{"formula": "Co4Ni5PtCu2", "sg": "I4/mmm", "xc": "EAM (force field)", "G_Hill [GPa]": 68.38, "Young's modulus E in the Hill approximation [GPa]": 180.7, "highest Γ-point phonon frequency of the simulation cell [1/cm]": 303.2, "alloy formation enthalpy from the P4/mmm parent compounds Co2Pt3Cu and Co2Ni3Cu [meV atom⁻¹]": -13.77, "VRH Poisson's ratio": 0.321, "polycrystalline longitudinal sound velocity [km/s]": 5.002}
{"formula": "B5PAs3Sb", "sg": "R3m, No. 160", "xc": "PET-OMat-S (machine-learned potential)", "G_Hill [GPa]": 109.7, "Young's modulus E in the Hill approximation [GPa]": 254.3, "elastic stiffness constant C11 [GPa]": 275.7, "elastic stiffness constant C12 [GPa]": 51.55, "elastic stiffness constant C13 [GPa]": 39.88, "elastic stiffness constant C33 [GPa]": 303.7}
{"formula": "NaLiAg2HfS4", "sg": "P-42m, No. 111", "xc": "vdW-DF3-opt1", "G_Hill [GPa]": 8.63, "Young's modulus E in the Hill approximation [GPa]": 23.75, "alloy formation enthalpy from the P-43m parent compounds NaAg3HfS4 and NaLi3HfS4 [meV atom⁻¹]": -6.562, "VRH Poisson's ratio": 0.377, "polycrystalline longitudinal sound velocity [km/s]": 3.200, "transverse wave speed cT in a polycrystalline solid [km/s]": 1.424}
{"formula": "Ti-Co-Ag compound TiCoAg", "sg": "I4mm, No. 107", "xc": "PET-OMat-S (machine-learned potential)", "G_Hill [GPa]": 41.03, "Young's modulus E in the Hill approximation [GPa]": 111.1, "elastic stiffness constant C11 [GPa]": 163.6, "elastic stiffness constant C12 [GPa]": 139.1, "elastic stiffness constant C13 [GPa]": 98.59, "elastic stiffness constant C33 [GPa]": 154.6}
{"formula": "La-Y-Au-In compound La5YAu4In2", "sg": "I4mm, No. 107", "xc": "DFT (PBEsol)", "G_Hill [GPa]": 18.70, "Young's modulus E in the Hill approximation [GPa]": 51.42, "elastic stiffness constant C11 [GPa]": 103.5, "elastic stiffness constant C12 [GPa]": 41.99, "elastic stiffness constant C13 [GPa]": 60.64, "elastic stiffness constant C33 [GPa]": 81.50}
{"formula": "Ta-Ru-Co compound Ta6RuCo", "sg": "Pm-3, No. 200", "xc": "PET-OMat-S (machine-learned potential)", "G_Hill [GPa]": 74.82, "Young's modulus E in the Hill approximation [GPa]": 200.4, "elastic stiffness constant C11 [GPa]": 372.3, "elastic stiffness constant C12 [GPa]": 125.8, "elastic stiffness constant C44 [GPa]": 52.93, "VRH Poisson's ratio": 0.339}
{"formula": "Ru-Cu-Al compound Ru2CuAl", "sg": "P4/mmm, No. 123", "xc": "PET-OMAD-S (machine-learned potential)", "G_Hill [GPa]": 87.22, "Young's modulus E in the Hill approximation [GPa]": 230.7, "elastic stiffness constant C11 [GPa]": 382.6, "elastic stiffness constant C12 [GPa]": 78.64, "elastic stiffness constant C13 [GPa]": 189.1, "elastic stiffness constant C33 [GPa]": 267.9}
{"formula": "magnesium gallium sulfide MgGa2S4", "sg": "Cmcm, No. 63", "xc": "DFT (PBEsol)", "G_Hill [GPa]": 36.36, "Young's modulus E in the Hill approximation [GPa]": 95.55, "VRH Poisson's ratio": 0.314, "polycrystalline longitudinal sound velocity [km/s]": 5.798, "transverse wave speed cT in a polycrystalline solid [km/s]": 3.019, "Debye temperature (elastic) [K]": 388.4}
{"formula": "K2MgH3F", "sg": "Immm", "xc": "PET-MAD-S 1.6+D3(BJ) (machine-learned potential)", "G_Hill [GPa]": 25.23, "Young's modulus E in the Hill approximation [GPa]": 59.27, "VRH Poisson's ratio": 0.174, "polycrystalline longitudinal sound velocity [km/s]": 5.709, "transverse wave speed cT in a polycrystalline solid [km/s]": 3.585, "Debye temperature (elastic) [K]": 476.0}
{"formula": "potassium sodium antimonide KNa2Sb", "sg": "Fm-3m, No. 225", "xc": "PBEsol+D3(BJ)", "G_Hill [GPa]": 18.37, "Young's modulus E in the Hill approximation [GPa]": 43.57, "elastic stiffness constant C11 [GPa]": 39.05, "elastic stiffness constant C12 [GPa]": 15.16, "elastic stiffness constant C44 [GPa]": 24.51}
{"formula": "ScCuSeTe", "sg": "R-3m, No. 166", "xc": "MACE-MPA-0 (machine-learned potential)", "G_Hill [GPa]": 14.88, "Young's modulus E in the Hill approximation [GPa]": 38.07, "elastic stiffness constant C11 [GPa]": 76.41, "elastic stiffness constant C12 [GPa]": 27.64, "elastic stiffness constant C13 [GPa]": 12.36, "elastic stiffness constant C33 [GPa]": 31.91}
{"formula": "Ta-Ni-Rh compound Ta2Ni3Rh", "sg": "R-3m, No. 166", "xc": "SevenNet-l3i5 (machine-learned potential)", "G_Hill [GPa]": 66.32, "Young's modulus E in the Hill approximation [GPa]": 180.9, "elastic stiffness constant C11 [GPa]": 360.7, "elastic stiffness constant C12 [GPa]": 199.9, "elastic stiffness constant C13 [GPa]": 181.3, "elastic stiffness constant C33 [GPa]": 227.2}
{"formula": "Ag4SiGeSe6", "sg": "Cm, No. 8", "xc": "MACE-MPA-0 (machine-learned potential)", "G_Hill [GPa]": 9.68, "Young's modulus E in the Hill approximation [GPa]": 26.82, "VRH Poisson's ratio": 0.386, "polycrystalline longitudinal sound velocity [km/s]": 3.127, "transverse wave speed cT in a polycrystalline solid [km/s]": 1.350, "Debye temperature (elastic) [K]": 152.8}
{"formula": "V-Hg compound V3Hg", "sg": "Pm-3n, No. 223", "xc": "SevenNet-0 (machine-learned potential)", "G_Hill [GPa]": 25.72, "Young's modulus E in the Hill approximation [GPa]": 73.34, "elastic stiffness constant C11 [GPa]": 237.6, "elastic stiffness constant C12 [GPa]": 128.6, "elastic stiffness constant C44 [GPa]": 14.73, "VRH Poisson's ratio": 0.426}
{"formula": "Na2ScInI4Br2", "sg": "P-1, No. 2", "xc": "DFT (PBEsol)", "G_Hill [GPa]": 6.14, "Young's modulus E in the Hill approximation [GPa]": 16.26, "VRH Poisson's ratio": 0.325, "polycrystalline longitudinal sound velocity [km/s]": 2.421, "transverse wave speed cT in a polycrystalline solid [km/s]": 1.234}
{"formula": "V4C", "sg": "I41/amd", "xc": "PET-OMAD-S (machine-learned potential)", "G_Hill [GPa]": 93.55, "Young's modulus E in the Hill approximation [GPa]": 247.1, "elastic stiffness constant C11 [GPa]": 405.4, "elastic stiffness constant C12 [GPa]": 163.7, "elastic stiffness constant C13 [GPa]": 134.3, "elastic stiffness constant C33 [GPa]": 396.2}